Simulation summary

Calculations on Zr2CSe MAX phase (P63/mmc) with DFT-r2SCAN yield an enthalpy of formation of -1.39 eV atom⁻¹.

Calculations on GaSrAsO (No. 186) with DFT-r2SCAN yield an enthalpy of formation of -1.80 eV atom⁻¹.

With DFT-r2SCAN, we obtain for perovskite ScErO$_3$ an enthalpy of formation of -3.89 eV atom⁻¹.

With r2SCAN+rVV10, we obtain for LiGeSbTe$_3$ (No. 144) an enthalpy of formation of -0.35 eV atom⁻¹.

Calculations on Ca$_3$CN (No. 12) with r2SCAN+rVV10 yield an enthalpy of formation of -0.56 eV atom⁻¹.

With DFT-PBEsol, we obtain for TcKO$_3$ (No. 221) an enthalpy of formation of -1.72 eV atom⁻¹.

With DFT-r2SCAN, we obtain for HgLi$_6$ (No. 148) an enthalpy of formation of -0.17 eV atom⁻¹.

With DFT-r2SCAN, we obtain for Mn$_2$LiP$_2$ (No. 115) an enthalpy of formation of -0.48 eV atom⁻¹.

Calculations on ZrHfS$_2$ (No. 187) with DFT-r2SCAN yield an enthalpy of formation of -1.77 eV atom⁻¹.

Calculations on Sr4Ti5P2O9 (P4/mbm) (no spin) with DFT-r2SCAN yield an enthalpy of formation of -2.90 eV atom⁻¹.

Calculations on Bi$_2$Ca$_2$Ba (No. 62) with r2SCAN+rVV10 yield an enthalpy of formation of -1.02 eV atom⁻¹.

Calculations on SnPd$_2$Li (No. 225) with DFT-r2SCAN yield an enthalpy of formation of -0.64 eV atom⁻¹.

Calculations on HfPdS$_4$ (No. 164) with optB86b-vdW yield an enthalpy of formation of -0.94 eV atom⁻¹.

With r2SCAN+rVV10, we obtain for Ba4Hg2Te3 (P-3m1) an enthalpy of formation of -1.56 eV atom⁻¹.

With r2SCAN+rVV10, we obtain for Tl$_2$RbBS$_3$ (No. 11) an enthalpy of formation of -0.77 eV atom⁻¹.

Calculations on RbIClF (No. 11) with r2SCAN+rVV10 yield an enthalpy of formation of -1.65 eV atom⁻¹.